Simulation summary

Silver on the nickel site (Ag(Ni)) in γ-Ni₂SiO₄ (1 in 8) was studied in HSE06 hybrid DFT, where its substitutional energy equals 4.73 eV.
Within r2SCAN meta-GGA, titanium on the barium site (Ti(Ba)) in Ba₂CuO₃ in Immm, #71 (1 in 10) (remark: doubtful: two programs disagree under PBEsol) is found to have a substitutional energy of -0.99 eV.
Gallium on the zinc site (Ga(Zn)) in Y₂CuZnAs₂O₂ in P-4m2, #115 (1 in 4) was studied in r2SCAN meta-GGA, where its substitutional energy equals -0.13 eV.
Indium on the iridium site (In(Ir)) in Zr₃IrRhAuZn₃ in P3, #143 (1 in 6) was studied in HSE06 hybrid DFT (remark: doubtful: it includes the strain energy of another functional's geometry), where its substitutional energy equals 1.54 eV.
Manganese on the scandium site (Mn(Sc)) in delafossite ScCuO₂ in R-3m, #166 (1 in 13) was studied in r2SCAN+rVV10, where its substitutional energy equals 4.84 eV.
Within HSE06 hybrid DFT, antimony on the phosphorus site (Sb(P)) (3-fold site) in Ca₃Cu₂Zn₂P₄ in P-3m1, #164 (1 in 12) is found to have a substitutional energy of 0.88 eV.
Within r2SCAN meta-GGA, silver on the gold site (Ag(Au)) in antiperovskite Rb₃AuO in Pm-3m, #221 (1 in 7) is found to have a substitutional energy of 0.87 eV.
A K dopant on a Rb site (site 1 of 2) in RbSe in P31m, no. 157 (substituted fraction x = 1/18) was studied in SCAN (remark: doubtful: it includes the strain energy of another functional's geometry), where its substitutional energy equals -0.01 eV.
Lead on the aluminum site (Pb(Al)) (site 3 of 3) in HfNi₄Al₃ in P4/mmm, #123 (1 in 12) was studied in mBEEF (remark: doubtful: it includes the strain energy of another functional's geometry), where its substitutional energy equals 2.66 eV.
Within TM, silicon on the indium site (Si(In)) in tetragonal AgInS₂ (1 in 8) is found to have a substitutional energy of 0.78 eV.
Within DFT-LDA, bromine on the sulfur site (Br(S)) in 1T-TiS₂ (1 in 18) is found to have a substitutional energy of -0.36 eV.
Within r2SCAN+rVV10, Ag substituting for Ni (12-fold site) in TiNi5Si in P4/mmm (1 in 20) is found to have a substitutional energy of 1.79 eV.